Simulation summary

formula; symmetry; system; theory; result
MgH2MoO5; P-1, No. 2; under uniaxial strain of +2% in the [001] direction, other dimensions fixed; MACE-MPA-0+D3(BJ) (machine-learned potential); "E_strained − E_unstrained 1.675 meV/atom; uniaxial stress (+ tensile, − compressive) 2.126 GPa"
MnFePtCo9; P3m1, No. 156; -1% equibiaxial strain in (0001); SevenNet-0 (machine-learned potential); V/N 11.2 Å3/atom